When In₂SeS₅ in P1 is calculated with rVV10 (remark: doubtful), the harmonic average of the effective mass of holes over crystal directions is 1.417 m0.
When Nb₂MnRu in Fm3̄m is calculated with revTPSS, the volume per atom is 15.0 Å³/atom.
We ran SOGGA on Mg₃ZnSeTe₃ in Cm and found that its volume per atom is 29.9 Å³/atom.
We ran PET-OMat-S (machine-learned potential) on Pt₂NiCuAl₂ in R3m and found that its elastic modulus C44 is 13.98 GPa, its Poisson's ratio νH in the Hill approximation is 0.462, its polycrystalline longitudinal sound velocity is 3.932 km s⁻¹, its transverse sound velocity vt of the polycrystalline aggregate is 1.042 km s⁻¹ and its elastic-constant Debye temperature TD is 139.1 K.
When ScGaN₂ in C2/m is calculated with WC, the theoretical direct gap Eg,dir is 1.342 eV.
We ran PET-MAD-S 1.6 (machine-learned potential) on Ga₂AlB₃N₂As₄ in Cm (remark: without LO-TO splitting) and found that its maximum zone-center phonon frequency (no LO-TO splitting) is 911 cm^-1.
We ran PET-MAD-S 1.6 (machine-learned potential) on ZnGa₄P₄S in R3m (remark: without LO-TO splitting) and found that its maximum zone-center phonon frequency (no LO-TO splitting) is 384 cm^-1.
When SrPbSeO₆ in P312 is calculated with TASK, the average electron effective mass is 0.57 m0.